Computed values

HSE gives Bi3Ca4SbO14 (space group C2/m) a calculated Eg^dir of 2.105 eV. GGA-PBEsol gives Co10Cu2MoW3 (space group P4/mmm) (under an applied pressure of 5 GPa) an average volume per atom of 11.2 Å³ per atom. BEEF-vdW predicts that LiYbS2 (space group R-3m) has an elastic Debye temperature θD of 308.8 K. mTASK predicts that Mg6GeO8 (space group Fm-3m) (-1.6% biaxial strain parallel to (001)) has a direction-averaged hole mass mh (harmonic mean) of 1.460 m_e. GGA-PBEsol gives MgHg2ZnS4 (space group R3m) a lowest zone-centre optic mode frequency (negative when imaginary) of 21.78 cm^-1. r²SCAN gives Pb5Bi2O2 (space group P4/mmm) (on the lattice of Ba5Bi2O2) (remark: doubtful) an electronic density of states near the Fermi level (within about 0.2 eV) of 0.113 states/eV per atom. HSE06@PBE predicts that Rb2AgBiBr6 (space group Fm-3m) (-1% uniaxial strain along [111]) has a calculated E_gap of 2.11 eV. r²SCAN gives BaZn2Si (space group Pmmn) an E_form of -0.22 eV/atom. GGA-PBEsol predicts that Y3Ru2Zn4 (space group C2/m) (+1% biaxial strain in the (001) plane) has an average volume per atom of 18.8 Å³ per atom. GGA-PBEsol gives TiLi2Na2S2O2 (space group C2/m) (under an applied pressure of 16 GPa) a power reflection coefficient at 589 nm of 24.28 %, a refractive index n (λ = 589 nm) of 2.686, a k at 589 nm of 0.777, a refractive index n (λ = 193 nm) of 2.371 and a k at 193 nm of 1.284. LDA predicts that Al5Cu3Ru (space group I-4m2) has an electronic density of states near the Fermi level (within about 0.2 eV) of 0.462 states/eV per atom. PBEsol+DMFT gives Ir2FeMg (space group Fm-3m) a calculated E_gap of 0.00 eV. r²SCAN+rVV10 gives Al2CdZr (space group P4/mmm) (remark: doubtful: it includes the strain energy of another functional's geometry) an E_form of -0.40 eV/atom. r²SCAN predicts that AlGaIn5N7 (space group R3m) (uniaxial strain ∥ [0001]: -1.5%, transverse dimensions constant) has a mean nearest-neighbor separation of 2.228 Å, a d_min(In–first shell) of 2.283 Å and a maximum first-shell bond length around indium of 2.311 Å. r²SCAN+D3(BJ) predicts that CH8N4O4Te (space group P-1) (-2% biaxial strain parallel to (100)) has a unit-cell parameter a of 7.056 Å, a cell length b of 6.861 Å, a lattice parameter c of 7.643 Å, a mass density of 2.712 g/cm³, a mean nearest-neighbor separation of 1.236 Å and a d_min(N–first shell) of 1.010 Å. r²SCAN gives Ca3Ga3Sn2VO14 (space group P321) (on the lattice of Ca3Al3Sn2VO14) a mean nearest-neighbor separation of 1.928 Å and a ⟨d⟩ from the Ga site to its 4 NNs of 1.855 Å.